DFT results

antiperovskite Fe3SnC (Pm-3m) was studied in r2SCAN, where its magnetic moment equals 0.00 Bohr magnetons per atom. ZnNi2O4 (I41/a, no. 88) was studied in r2SCAN+U, where its theoretical density equals 5.95 g/cc and its E_compound − E_competing phases equals -20 meV atom⁻¹.